Compound, Symmetry, System, Method, Remark, Result
Mg2V2O7, P-1, "As substituting for O (site 2 of 7), 3.57% As", r2SCAN, -, M_tot per cell 3 μ_B; largest on-site spin moment 0.992 μ_B
O5TaV, Pnma, "ruthenium dopant on a vanadium site, substitution level 1/4", GW (G0W0@r²SCAN), doubtful, calculated largest gap near E_F 1.097 eV
SrTa2V2O11, Cm, "Nb substituting for Ta (site 2 of 2), 1 in 4", PBEsol, -, ΔE_sub 0.71 eV
C3Hf2Nb2, C2/m, -, PBEsol, -, V/N 13.1 Å³ per atom
MoNb2Ti(110) slab, Fm-3m, film 11.3 angstroms in thickness, LDA, doubtful, mean density of states in a window of roughly ±0.2 eV centred on E_F 1.498 states/eV per atom
NiS2Te(11-20) slab, R-3m, film 6.8 angstroms in thickness, PBEsol, -, workfunction 5.16 eV
CHfNTi, Pmm2, "neutral titanium-on-hafnium antisite (next to 2 C and 4 N), cell size N_atoms = 32", PBEsol, -, mean density of states in a window of roughly ±0.4 eV centred on E_F 0.290 states/eV per atom
Hf2RhRu, P4/mmm, -, PBEsol, -, V/N 16.7 Å³ per atom